With transition-state theory on rev-vdW-DF2//r²SCAN+rVV10, we obtain for the reaction O-[C3H9Si]* + MoCl5 → O-MoCl4* + [C3H9Si]Cl at a full inhibitor layer of (dimethylamino)trimethylsilane (bound by SiMe3(NMe2) + H* → SiC3H9* + C2H7N; 2.0 per nm²) on β-Si3N4(0001) with 6.0 OH and 6.0 NH per nm² (1.50 nm² cell, gas at 10 Pa) (remark: not checked against measurements; from a constrained structure, not a true saddle; the separated products may be too high; the slab has a lower form; with estimated vibrations) a log10 of the net turnover frequency in s⁻¹ at 250 °C, neglecting competing reactions of -17.4, a log10 of the net turnover frequency in s⁻¹ at 400 °C, neglecting competing reactions of -13.7 and a log10 of the net turnover frequency in s⁻¹ at 550 °C, neglecting competing reactions of -11.2. With transition-state theory on rev-vdW-DF2//r²SCAN+rVV10, we obtain for the reaction O-H* + Ru(tmm)(CO)3 → O-Ru(CO)3(tmm·H)* (Ru(tmm)(CO)3 = tricarbonyl(trimethylenemethane)ruthenium) at a full inhibitor layer of methanesulfonic acid (bound by MeSO3H + OH* → CH3SO3* + H2O; 3.4 per nm²), less one molecule per cell, on amorphous SiO₂ with 4.1 OH/nm² (1.45 nm² cell, gas at 10 Pa) (remark: not checked against measurements; from a constrained structure, not a true saddle; one patch of a glass that a learned potential made; the product can fall back, so it assumes a further step that takes 1 s; the slab has a lower form; with estimated vibrations) a log10 of the net turnover frequency in s⁻¹ at 150 °C, neglecting competing reactions of -16.9, a log10 of the net turnover frequency in s⁻¹ at 250 °C, neglecting competing reactions of -16.4 and a log10 of the net turnover frequency in s⁻¹ at 350 °C, neglecting competing reactions of -16.1. Calculations on the reaction Ru(tmm)(CO)3 → Ru(tmm)(CO)2* + CO (Ru(tmm)(CO)3 = tricarbonyl(trimethylenemethane)ruthenium) at a full inhibitor layer of acetic acid (bound by AcOH + OH* → C2H3O2* + H2O; 5.4 per nm²), less one molecule per cell, on amorphous Al₂O₃ with 7.2 OH/nm² (1.11 nm² cell, gas at 10 Pa) with transition-state theory on r²SCAN+rVV10 (remark: not checked against measurements; from a constrained structure, not a true saddle; one patch of a glass that a learned potential made; the final products' energy is unknown; the reference layer relaxed to a lower form; the slab has a lower form; with estimated vibrations) yield a log10 of the net turnover frequency in s⁻¹ at 150 °C, neglecting competing reactions of -33.6, a log10 of the net turnover frequency in s⁻¹ at 250 °C, neglecting competing reactions of -27.3 and a log10 of the net turnover frequency in s⁻¹ at 350 °C, neglecting competing reactions of -22.9. With transition-state theory on optB88-vdW//r²SCAN+rVV10, we obtain for the reaction Mo(NMe2)4 → C8H23MoN4* + H* (by C-H scission; Mo(NMe2)4 = tetrakis(dimethylamido)molybdenum) at a full inhibitor layer of butanethiol (bound by BuSH → C4H9* + S* + ½ H2; 2.7 per nm²) on pristine W(110) (1.48 nm² cell, gas at 10 Pa) (remark: not checked against measurements; assumes that the H is carried off; with estimated vibrations) a log10 of the net turnover frequency in s⁻¹ at 150 °C, neglecting competing reactions of -5.0, a log10 of the net turnover frequency in s⁻¹ at 250 °C, neglecting competing reactions of -5.2 and a log10 of the net turnover frequency in s⁻¹ at 350 °C, neglecting competing reactions of -5.4. With transition-state theory on optB88-vdW//r²SCAN+rVV10, we obtain for the reaction Ru(EtCp)2 → C14H17Ru* + H* (by C-H scission; Ru(EtCp)2 = bis(ethylcyclopentadienyl)ruthenium) at a full inhibitor layer of 1,2-ethanedithiol (bound by ethanedithiol → C2H5S2* + ½ H2; 3.2 per nm²) on pristine Ru(0001) (1.57 nm² cell, gas at 10 Pa) (remark: not checked against measurements; assumes that the H is carried off; other bonds change too; the inhibitors move aside, over an unknown barrier; with estimated vibrations) a log10 of the net turnover frequency in s⁻¹ at 150 °C, neglecting competing reactions of -2.6, a log10 of the net turnover frequency in s⁻¹ at 250 °C, neglecting competing reactions of -2.4 and a log10 of the net turnover frequency in s⁻¹ at 350 °C, neglecting competing reactions of -2.2. Calculations on the reaction OH* + PhPO3H2 → C6H6O3P* + H2O (with further changes of bonds; PhPO3H2 = phenylphosphonic acid) on amorphous HfO₂ with 6.7 OH/nm² (1.19 nm² cell, gas at 10 Pa) with transition-state theory on ωB97M-V//r²SCAN+rVV10 (remark: r2SCAN+rVV10 missed its lab check on sticking probabilities; one patch of a glass that a learned potential made; other bonds change too; with estimated vibrations) yield a log10 of the net turnover frequency in s⁻¹ at 150 °C, neglecting competing reactions of 4.3, a log10 of the net turnover frequency in s⁻¹ at 250 °C, neglecting competing reactions of 4.3, a log10 of the net turnover frequency in s⁻¹ at 350 °C, neglecting competing reactions of 4.2 and a log10 of the net turnover frequency in s⁻¹ at 450 °C, neglecting competing reactions of 4.2. With transition-state theory on rev-vdW-DF2//r²SCAN+rVV10, we obtain for the reaction HfCp(NMe2)3 → Hf(C5H5)(NMe2)2* + NMe2* (HfCp(NMe2)3 = (cyclopentadienyl)tris(dimethylamido)hafnium) at a full inhibitor layer of diethyl sulfide (bound by Et2S → C4H9S* + ½ H2; 2.7 per nm²) on pristine Cu(111) (1.48 nm² cell, gas at 10 Pa) (remark: not checked against measurements; the inhibitors move aside, over an unknown barrier; the product can fall back, so it assumes a further step that takes 1 s; with estimated vibrations) a log10 of the net turnover frequency in s⁻¹ at 150 °C, neglecting competing reactions of -38.6, a log10 of the net turnover frequency in s⁻¹ at 250 °C, neglecting competing reactions of -34.5 and a log10 of the net turnover frequency in s⁻¹ at 350 °C, neglecting competing reactions of -31.7.